Within r2SCANh, BaMgZnP2 in No. 156 is found to have a ΔEf of -0.99 eV/atom. Within DFT (r2SCAN), Ag3Mg2O3 in No. 166 is found to have a ΔEf of -1.49 eV/atom. Be2Al2CSe3 in No. 115 was studied in the RPA on the rivals' mixture (on r2SCAN's orbitals), where its energy above the mixture of competing phases (RPA) equals 38 meV/atom. BiSn4PTe4 in I4 was studied in DFT (r2SCAN), where its ΔEf equals -0.18 eV/atom. Within hybrid DFT (HSE06), Na3AgTe2 in Ibam is found to have a calculated direct band gap of 3.02 eV. BeTa2SiO8 in I-4m2 (temperature: 300) was studied in DFT (r2SCAN), where its lattice thermal conductivity along [001] at 300 K obtained by solving the BTE with r2SCAN force constants equals 12.47 W/(m·K). Within r2SCAN+U, Li2NiHfO4 in No. 10 is found to have a largest local moment of 1.68 μB, a net magnetization of 0.00 T and an energy of the lowest non-ferromagnetic order relative to the ferromagnetic state of -3 meV per magnetic atom. Within r2SCAN with the gap of HSE06, with independent particles, TlPb2LaSnSe5 in No. 160 is found to have a film k at 365 nm of 2.81 and a film refractive index at 365 nm of 3.90. Within DFT (r2SCAN), the (100) surface plane of RbTlCu2Ge2S6 in No. 103 is found to have a surface energy of 0.16 J m⁻². LiFe2GaRh2O8 in P212121 was studied in r2SCAN+U, where its ΔEf equals -1.61 eV/atom. Sc2InAl5 in P4/mmm (pair: Al In) was studied in a learned potential, in random cells that it relaxed and DFT didn't, where its MLIP ordering energy (MLIP-relaxed cells, no DFT relaxation) equals -1 meV/atom. Li6MgU2O7N2 in C2/m was studied in DFT (r2SCAN), where its atomic volume equals 10.2 Å³/atom.